Simulation summary

formula, system, theory, remark, result
wurtzite AlN, "complex of Ca replacing Al and Ca replacing Al (CaAl–CaAl), charge -1, spin 1/2, about Cs symmetry, nucleus: Al with 4 N at 1.84 to 1.89 Å, 1.84 Å from the atom with the most spin, mean of 2 alike", DFT-HSE06, -, quadrupole coupling eQVzz/h of ²⁷Al 4.35 MHz; field-gradient asymmetry η 0.57; net spin on the atom (in its Voronoi cell) -0.002 electrons; net s spin on the atom (in its PAW sphere) -0.003 electrons; net p spin on the atom (in its PAW sphere) -0.007 electrons; net d spin on the atom (in its PAW sphere) 0.004 electrons
alpha-Al₂O₃, "complex of Hf replacing Al and an O self-interstitial (Hf_Al–Oᵢ), charge 0, spin 1/2, about C1 symmetry, nucleus: Al with 7 O at 1.88 to 2.12 Å, 1.98 Å from the atom with the most spin", DD-PBE0 on HSE06 geometries, "this charge is never the stable one; the sign means little, as η is near 1", quadrupole coupling eQVzz/h of ²⁷Al -2.34 MHz